Calculated properties

We ran DD-PBE0 on HSE06 geometries on Ru on Al's site in wurtzite AlN [P63mc] (charge -1, spin 1, about C3v symmetry, nucleus: Al with 4 N at 1.85 to 1.92 Å, 2.92 Å from the atom with the most spin, mean of 3 alike) (remark: the ground state is unsure; the isotropic part lacks core polarization) and found that its isotropic hyperfine parameter a for ²⁷Al is -0.94 MHz and its ²⁷Al anisotropic hyperfine constant b (A∥ = a + 2b) is 0.75 MHz.